Within ωB97X-D3(BJ), the gas-phase ligand exchange Cu(iPr-amd) + SiH(CH3)3 → CuH + Si(CH3)3(N(C(CH3)(NCH(CH3)2))(CH(CH3)2)) (iPr-amd: N,N'-diisopropylacetamidinate) is found to have a length of the first reactant's copper–nitrogen bond undergoing reaction of 2.02 Å, a Mayer's bond order for the reacting copper-nitrogen bond in the first-listed reactant of 0.97, a Hirshfeld partial charge on the Cu atom of the first reactant of 0.36 e, a r(Si-H) for the reacting bond of reactant 2 of 1.49 Å, a Mayer bond order of the reacting Si-H bond in the second reactant of 0.94 and a Hirshfeld charge on Si in the second reactant of 0.36 e. An N atom (in C2H6N; bonded to 2 C, and to Ga of the surface) of the adsorbed product of the step Hf(NMe2)3* → Hf(NMe2)2* + NMe2* (earlier: Hf(NMe2)4 dissociates at its bond to NMe2) on pristine am-InGaZnO$_{4}$ surface (coverage = 0.86/nm2) was studied in HSE06 ΔSCF on r2SCAN+rVV10 geometries (remark: not checked against measurements; one small patch, and a learned potential made the glass; the product may have lower forms), where its N 1s CLS vs. the N site with one Hf and 2 C as bonded neighbours in gas-phase TDMAHf equals 0.59 eV. Within r2SCAN, an Re atom occupying an Zr site in amorphous ZrB$_{2}$ (mean value over the sites sampled) (remark: not checked against measurements; a learned potential made the glass) is found to have a site-substitution energy against elemental bulk Re and Zr of 1.73 eV. Within r2SCAN, vanadium metal (V) (Im-3m, cubic) (tensile loading in the [100] direction, uniaxial stress state) is found to have an E$_{strain}$ at tensile strain ε = 1% of 0.7 meV/atom, an E$_{strain}$ at tensile strain ε = 2.5% of 4.2 meV/atom and an E$_{strain}$ at tensile strain ε = 5% of 16.1 meV/atom. Within DD-PBE0 on HSE06 geometries, the complex formed by a La-on-Zr substitution and a W-on-Hf substitution in hafnium zirconate (HfZrO$_{4}$) (Pc, monoclinic) (polar orthorhombic phase, Hf and Zr in alternate (001) planes, charge -2, spin 3/2, about C1 symmetry, nucleus: Zr with 7 O at 2.05 to 2.22 Å, 3.48 Å from the atom with the most spin) (remark: hardly checked against measurements for such a metal; the isotropic part lacks core polarization) is found to have a b(⁹¹Zr) (axial hf coupling, A∥ = a + 2b) of -0.33 MHz. Within harmonic transition-state theory on RPBE//rev-vdW-DF2, the reaction IrO(EtCp)* → Ir(EtCp)* + O* on Ir(100) is found to have a common logarithm of the rate constant of the back reaction in s⁻¹ per site, at 300 °C and unit coverages of -3.0. The complex formed by a Mg-on-Ti substitution and H at an interstitial site in anatase titanium(IV) oxide (charge -1, C1 but nearly Cs symmetry, local vibrational mode: the highest of 2, mainly a stretch of O-H) was studied in r2SCAN, where its harmonic vibrational frequency equals 3617 1/cm, its harmonic vibrational frequency of the deuterated defect (H → D) equals 2630 1/cm and its harmonic wavenumber after ¹⁶O → ¹⁸O isotopic substitution of one oxygen atom 0.97 Å from the defect's hydrogen equals 3606 1/cm. Within DD-PBE0 on HSE06 geometries, Hf on Al's site next to a vacancy of O in theta-Al2O3 (C2/m) (charge 0, spin 1/2, on the Al site with 6 O at a mean 1.93 Å and the O site with 3 Al at a mean 1.79 Å, about Cs symmetry, nucleus: O with 3 Al at 1.79 to 2.03 Å and 1 Hf at 2.15 Å, 2.15 Å from the atom with the most spin, mean of 2 alike) is found to have an a$_{iso}$(¹⁷O) of -0.76 MHz, an anisotropic ¹⁷O hyperfine coupling constant b (A∥ = a + 2b) of -2.19 MHz, a ¹⁷O quadrupole coupling constant of -1.32 MHz and a Voronoi spin population of the atom of 0.029 electrons. Within transition-state theory on RPBE-D3(0) on r2SCAN+rVV10 geometries, one C atom on free-standing monolayer 1H-WSe2 with two Se vacancies, one in each face and as close as they can be (remark: not checked against measurements; bonds of the sheet break open; only between two bound sites, not for getting free; rough, by a factor of ten or more; no tunnelling) is found to have a log_10[k(25 °C)/s⁻¹] for crossing the sheet-penetration barrier from the site where it lands of 6.9 and a log_10[k(400 °C)/s⁻¹] for crossing the sheet-penetration barrier from the site where it lands of 10.3. Within r2SCAN molecular dynamics, one impact of a neutral 25 eV F atom on clean Si(100) (p(2×2), buckled dimers) (target at 0 K, bombarded at normal incidence, line of incidence 1.79 Å from Si in the surface plane and 0.84 Å from Si 1.4 Å beneath it, depth zero at the highest host atom, negative on the vacuum side) (remark: one trajectory, not a mean) is found to have a distance of the incident particle from the nearest target atom 0.6 fs into the simulation of 3.33 Å, a distance of the incident particle from the nearest target atom 4.4 fs into the simulation of 2.82 Å, a distance of the incident particle from the nearest target atom 8.2 fs into the simulation of 2.35 Å, a distance of the incident particle from the nearest target atom 12 fs into the simulation of 1.96 Å, a distance of the incident particle from the nearest target atom 15.7 fs into the simulation of 1.70 Å and a distance of the incident particle from the nearest target atom 19.5 fs into the simulation of 1.40 Å. a near-interface Ga vacancy, SiO$_{2}$ on the polar faces of GaN (GaN side of interface 2, the N-face (000-1) of GaN facing SiO$_{2}$, 1.2 Å in, 4 N neighbours) was studied in HSE06 (remark: one site in one model; the defect moves or rebonds away from this site; includes a wider rearrangement of the stack; not converged with the cell's size; an unsure charge correction; this method missed its lab check; includes rebonding), where its 1D configuration coordinate offset ΔQ, charge states 0/-3 equals 24.3 amu^½ Å. Within r2SCAN+rVV10//rev-vdW-DF2, OH(ads) → H(ads) + O(ads) on Mo$_{3}$Si(110) (Si termination) with 11.8 O nm⁻² preadsorbed (slab area 1.35 × 10⁻¹⁴ cm² per cell) (remark: the same calculation in rev-vdW-DF2 missed its lab check on clean surfaces' barriers; the surface itself rearranges; the layer has a lower arrangement that the search missed; the layer rearranges into a higher form than its reference, and a lower one may exist) is found to have an intrinsic activation energy of the surface step, from the adsorbed reactant of 1.34 eV.